r²SCAN run on Heusler Ni2NbAl finished: total magnetic moment per atom = 0.0 Bohr magnetons per atom
r²SCAN run on tetragonal Hf3Pd4Bi4 (I-42m) finished: total magnetic moment per atom = 0.0 Bohr magnetons per atom
r2SCAN+rVV10 run on tetragonal Cs3AuI2 (I4/mmm) finished: total magnetic moment per atom = 0.0 Bohr magnetons per atom
r2SCAN+rVV10 run on cubic K3AsSe3 (P2_13) finished: total magnetic moment per atom = 0.0 Bohr magnetons per atom
GGA-PBE run on tetragonal PtCdIn (P4/nmm) finished: total magnetic moment per atom = 0.0 Bohr magnetons per atom
r²SCAN run on Ac2CdO4 (I4/mmm) finished: total magnetic moment per atom = 0.0 Bohr magnetons per atom
r²SCAN run on CsCl-type YbRu finished: total magnetic moment per atom = 0.0 Bohr magnetons per atom
r2SCAN+rVV10 run on monoclinic LiLaTe2 (P2_1/c) finished: total magnetic moment per atom = 0.0 Bohr magnetons per atom
HSE06+D3 run on Zn2SeBr2 (Cmc21) finished: total magnetic moment per atom = 0.0 Bohr magnetons per atom
r2SCAN+D4 run on BiCuO2 (P21/m) finished: total magnetic moment per atom = 0.0 Bohr magnetons per atom
r²SCAN run on orthorhombic zinc tetrafluoroberyllate (ZnBeF4) (Cmcm) finished: total magnetic moment per atom = 0.0 Bohr magnetons per atom
r²SCAN run on TlYSe2 (R-3m) finished: total magnetic moment per atom = 0.0 Bohr magnetons per atom
r²SCAN run on cryolite-type Na3LuF6 finished: total magnetic moment per atom = 0.0 Bohr magnetons per atom
r2SCAN+rVV10 run on trigonal Cs4HgS2 (P3m1) finished: total magnetic moment per atom = 0.0 Bohr magnetons per atom
r2SCAN+rVV10 run on triclinic B2TeO6 (P-1) finished: total magnetic moment per atom = 0.0 Bohr magnetons per atom
r2SCAN+D4 run on CuAl2Se3Br2 (P-3m1) finished: total magnetic moment per atom = 0.0 Bohr magnetons per atom
r²SCAN run on BaEr2Si3O10 (P21/m) (remark: 4f moments left out) finished: total magnetic moment per atom = 0.0 Bohr magnetons per atom
r²SCAN run on cubic YIrTe (F-43m) finished: total magnetic moment per atom = 0.0 Bohr magnetons per atom
r²SCAN run on tetragonal lithium tetrahydridogallate (LiGaH4) (I4_1) finished: total magnetic moment per atom = 0.0 Bohr magnetons per atom
PBE0 run on monoclinic Al2VO4(PO4) (C2) finished: total magnetic moment per atom = 0.0 Bohr magnetons per atom
HSE06+D3 run on rhombohedral Bi2Te2S (R-3m) finished: total magnetic moment per atom = 0.0 Bohr magnetons per atom
r2SCAN+rVV10 run on tetragonal Tl2NiSiSe4 (I4/mcm) finished: total magnetic moment per atom = 0.0 Bohr magnetons per atom
r2SCAN+rVV10 run on monoclinic CsUO3Cl (P2_1/m) finished: total magnetic moment per atom = 0.0 Bohr magnetons per atom
r2SCAN+rVV10 run on orthorhombic scandium oxychloride (ScOCl) (Cmcm) finished: total magnetic moment per atom = 0.0 Bohr magnetons per atom
LDA run on ZnMoO4 (P2/c) finished: total magnetic moment per atom = 0.0 Bohr magnetons per atom
r2SCAN+rVV10 run on monoclinic RbGdCl4 (P2/c) (remark: the magnetic order is undecided) finished: total magnetic moment per atom = 0.0 Bohr magnetons per atom
r2SCAN+rVV10 run on monoclinic Rb2Ge2O5 (C2/c) finished: total magnetic moment per atom = 0.0 Bohr magnetons per atom
r2SCAN+rVV10 run on hexagonal ZIS (ZnIn2S4) (P6_3mc) finished: total magnetic moment per atom = 0.0 Bohr magnetons per atom
r²SCAN run on MgMnGe (P4/nmm) finished: total magnetic moment per atom = 0.0 Bohr magnetons per atom
r²SCAN run on hexagonal BaC8 (P6/mmm) finished: total magnetic moment per atom = 0.0 Bohr magnetons per atom
BEEF-vdW run on hexagonal YbCdPb (P-6m2) finished: total magnetic moment per atom = 0.0 Bohr magnetons per atom
r2SCAN+rVV10 run on monoclinic Te3O8 (C2) finished: total magnetic moment per atom = 0.0 Bohr magnetons per atom